Simulation summary

formula  symmetry  measured  method  result
Na2Li2NiTeO6  C2  -  r²SCAN+U shifted to the HSE06 gap  refractive index at 589 nm normal to the ab plane 1.79; index of refraction along b at a wavelength of 589 nm 1.82; refractive index at 589 nm for light polarized at 3° to a 1.84
orthorhombic HgO  -  refractive index = 2.5 (montroydite, at 589 nm), refractive index = 2.37 (yellow)  r²SCAN+rVV10 shifted to the HSE06 gap  n (E ∥ a, λ = 589 nm) 2.62; index of refraction along b at a wavelength of 589 nm 2.26; refractive index along the c axis at 589 nm 2.46
BaGaB4O8(OH)·H2O  P-1  -  r²SCAN shifted to the HSE06 gap  refractive index at 589 nm at 41° to the c axis 1.58; refractive index at 589 nm for light polarized at 23° to a 1.60; RI at 589 nm (vibration direction 35° from b) 1.65
Cs2WO4  C2/m  -  r²SCAN shifted to the HSE06 gap  refractive index at 589 nm at 41° to the c axis 1.73; refractive index at 589 nm for light polarized at 15° to a 1.75; index of refraction along b at a wavelength of 589 nm 1.75
K3MnO3Se  R3c  -  r²SCAN shifted to the HSE06 gap  n_o(589 nm) 1.89; refractive index along the c axis at 589 nm 1.98
TlBeGaCl4  P21/m  -  r²SCAN+rVV10 shifted to the HSE06 gap  index of refraction along b at a wavelength of 589 nm 2.03; n (E ∥ a, λ = 589 nm) 2.07; refractive index at 589 nm normal to the ab plane 2.08
Cs2LiVI6  C2/m  -  r²SCAN+U+rVV10 shifted to the HSE06 gap  RI at 589 nm (vibration direction 6° from b) 2.37; refractive index at 589 nm at 35° to the c axis 2.43; refractive index at 589 nm for light polarized at 36° to a 2.59
Cs2BaCd2O4  C2/m  -  r²SCAN shifted to the HSE06 gap  refractive index at 589 nm for light polarized at 20° to a 1.90; index of refraction along b at a wavelength of 589 nm 1.93; refractive index at 589 nm at 61° to the c axis 2.07
LaTaS4  I4_1/amd  -  r²SCAN+rVV10 shifted to the HSE06 gap  n_o(589 nm) 2.56; refractive index along the c axis at 589 nm 2.79
Sc2Br2Cl  C2/m  -  r²SCAN+rVV10 shifted to the HSE06 gap  refractive index at 589 nm at 40° to the c axis 1.44; index of refraction along b at a wavelength of 589 nm 1.82; refractive index at 589 nm for light polarized at 22° to a 2.01
SrAgMgF6  P42nm  -  r²SCAN shifted to the HSE06 gap  n_o(589 nm) 1.59; refractive index along the c axis at 589 nm 1.55
BiIn2Se4  I4/m  -  r²SCAN+rVV10 shifted to the HSE06 gap  n_o(589 nm) 3.49; refractive index along the c axis at 589 nm 2.83
Ca3C3Se  Cmmm  -  r²SCAN shifted to the HSE06 gap  n (E ∥ a, λ = 589 nm) 2.28; index of refraction along b at a wavelength of 589 nm 3.22; refractive index along the c axis at 589 nm 2.29
VW3(PO4)6  P1  -  r²SCAN+U shifted to the HSE06 gap  RI at 589 nm (vibration direction 29° from b) 1.89; refractive index at 589 nm for light polarized at 58° to a 1.95; index of refraction at 589 nm almost perpendicular to the ab-plane 2.07
Li2PmCoH8  P-3m1  -  r²SCAN shifted to the HSE06 gap  n_o(589 nm) 2.49; refractive index along the c axis at 589 nm 2.48
CaAlPaO5  C2/c  -  r²SCAN shifted to the HSE06 gap  refractive index at 589 nm for light polarized at 25° to a 1.82; index of refraction along b at a wavelength of 589 nm 1.84; refractive index at 589 nm at 48° to the c axis 1.86
C26H28N6  P-1  -  r²SCAN+rVV10 shifted to the HSE06 gap  refractive index at 589 nm at 11° to the c axis 1.61; n(589 nm, E nearly ⊥ ac) 1.80; refractive index at 589 nm for light polarized at 10° to a 1.83
TiSn4O10  P-1  -  r²SCAN shifted to the HSE06 gap  refractive index at 589 nm for light polarized at 45° to a 2.03; n (λ = 589 nm, E along another direction 45° from a) 2.06; refractive index at 589 nm at 45° to the c axis 2.16
K2Cu2HgBr6  C2/m  -  r²SCAN+rVV10 shifted to the HSE06 gap  index of refraction along b at a wavelength of 589 nm 2.38; index of refraction at 589 nm almost perpendicular to the ab-plane 2.43; refractive index at 589 nm for light polarized at 5° to a 2.56
Mg8ZnN6  P63/mcm  -  r²SCAN shifted to the HSE06 gap  n_o(589 nm) 2.32; refractive index along the c axis at 589 nm 2.37
InCrMo2O8  P-3m1  -  r²SCAN+U shifted to the HSE06 gap  n_o(589 nm) 2.19; refractive index along the c axis at 589 nm 2.14
Cs2RbSr2Br7  I4/mmm  -  r²SCAN+rVV10 shifted to the HSE06 gap  n_o(589 nm) 1.67; refractive index along the c axis at 589 nm 1.68
Tl6TeS2  P31m  -  r²SCAN+rVV10 shifted to the HSE06 gap  n_o(589 nm) 4.74; refractive index along the c axis at 589 nm 5.04
AgUBr6  C2  -  r²SCAN+rVV10 shifted to the HSE06 gap  n (E ∥ a, λ = 589 nm) 2.37; index of refraction along b at a wavelength of 589 nm 2.52; refractive index at 589 nm normal to the ab plane 2.60
C6H24I2N4O2  P21/c  -  r²SCAN+rVV10 shifted to the HSE06 gap  refractive index at 589 nm for light polarized at 36° to a 1.68; index of refraction along b at a wavelength of 589 nm 1.73; refractive index at 589 nm at 35° to the c axis 1.74
KNa3Au2As2  Pm  -  r²SCAN shifted to the HSE06 gap  index of refraction along b at a wavelength of 589 nm 2.10; refractive index at 589 nm at 37° to the c axis 2.93; refractive index at 589 nm for light polarized at 50° to a 4.13
RbP7  Pbcm  -  r²SCAN+rVV10 shifted to the HSE06 gap  n (E ∥ a, λ = 589 nm) 2.78; index of refraction along b at a wavelength of 589 nm 2.85; refractive index along the c axis at 589 nm 3.08
AgRuCl6  R-3  -  r²SCAN shifted to the HSE06 gap  n_o(589 nm) 2.08; refractive index along the c axis at 589 nm 2.05
Zn3SnS2F6  P-3m1  -  r²SCAN shifted to the HSE06 gap  n_o(589 nm) 1.88; refractive index along the c axis at 589 nm 1.82
huntite-type TbCr3(BO3)4  -  -  r²SCAN+U shifted to the HSE06 gap  n_o(589 nm) 1.94; refractive index along the c axis at 589 nm 1.86
KSrBiCl6  P-31c  -  r²SCAN+rVV10 shifted to the HSE06 gap  n_o(589 nm) 1.83; refractive index along the c axis at 589 nm 1.80
V2Ru3Ge2  R3m  -  r²SCAN shifted to the HSE06 gap  n_o(589 nm) 6.97; refractive index along the c axis at 589 nm 6.56